DFT results

PbMg5TeSSe4 (Cm); PBEsol; heat of formation: -0.98 eV atom⁻¹
rutile GeO<sub>2</sub>(100) slab, 6.6-Å-thick slab; RPBE; calculated band gap: 2.59 eV; vs expt.: bulk GeO2 (rutile, P42/mnm): band gap 4.6 eV